With r2SCAN meta-GGA, we obtain for interstitial F next to a vacancy of Cu in CuAl2 in I4/mcm (in a hole beside the vacant site) (remark: not checked against measurements) a formation energy relative to that of another arrangement of the same pair of -0.17 eV, a defect formation energy relative to the lowest-energy F site at the Cu-rich limit where a native defect becomes spontaneous of 1.43 eV, a defect formation energy relative to the lowest-energy F site at the Al-rich limit where a native defect becomes spontaneous of 0.54 eV and an E_f − E_f,min for F sites at mid-range chemical potentials of 0.98 eV.
Calculations on interstitial C next to a vacancy of Ti in TiSi2 in Cmcm (in a hole beside the vacant site) with RPBE (remark: not checked against measurements) yield a formation energy relative to that of another arrangement of the same pair of -0.08 eV, a defect formation energy relative to the lowest-energy C site at the Ti-rich limit where a native defect becomes spontaneous of 2.51 eV, a defect formation energy relative to the lowest-energy C site at the Si-rich limit where a native defect becomes spontaneous of 0.00 eV and an E_f − E_f,min for C sites at mid-range chemical potentials of 0.87 eV.